| Formula | Space group | Theory | Result |
|---|---|---|---|
| CsRbK2Br4 | P2/m | r²SCAN | lowest Γ-point phonon frequency excluding acoustic modes (imaginary reported as negative) 32.47 cm⁻¹; mean electronic dielectric constant ε_∞ 2.448; n_∞ (orientational average) 1.565 |
| tetragonal ordered W₁.₅Mo₁.₅Pt | P4̄m2 | EAM (force field) | lowest Γ-point phonon frequency excluding acoustic modes (imaginary reported as negative) 63.63 cm⁻¹ |